r²SCAN+SOC gives the (100) face of Cu2 Ru1 Ta1 (I4/mmm) (7.3 Å thick) a work function Φ of 4.61 eV. HSE06 gives the (010) face of Ni2 Si1 (Pmmn) (9.4 Å thick) a work function Φ of 4.97 eV. Measurements on Ni2 Si1 (Pnma) find a work function of 4.94 eV. r²SCAN+rVV10+SOC predicts that the (0001) face of Bi2 N1 Ti6 (P-3m1) (4.8 Å thick) has a work function Φ of 4.03 eV. PBEsol gives the (110) face of B6 Yb1 (Pm-3m) (14.5 Å thick) a work function Φ of 5.22 eV. In the lab, B6 Yb1 (Pm-3m) shows a work function of 3.13 eV (Richardson constant 2.5 A/cm2K2). optB88-vdW gives a (101) film of Ir3Si (about 11 Å thick) a work function Φ of 5.14 eV. r²SCAN predicts that the (110) face of Cd1 Ge1 Li2 (Fm-3m) (9.0 Å thick) has a work function Φ of 3.52 eV. PBEsol gives the (0001) face of In1 Pt3 (P63/mmc) (9.2 Å thick) a work function Φ of 5.21 eV. HSE06 predicts that a film with its surfaces parallel to the (101) planes of Nb8 Ru1 (~9 Å thick ({310} of the parent cubic lattice), outermost Nb replaced by Ta) (remark: doubtful: this k-mesh is coarse for a metal) has a work function Φ of 3.78 eV. PBEsol predicts that the (010) face of Al1 In2 Sb3 (Cm) (11.5 Å thick) has a work function Φ of 4.39 eV. r²SCAN+SOC predicts that the (110) surface of V2Mo (I4/mmm) (8.5 Å film) has a work function Φ of 4.75 eV. HSE06 predicts that the (10-11) face of D019 Ti3Sn (P63/mmc) (6.9 Å thick) has a work function Φ of 3.45 eV. HSEsol+SOC gives the (010) face of Ca1 Ga1 Ir1 Sn1 (Cmc21) (10.5 Å thick) a work function Φ of 3.02 eV.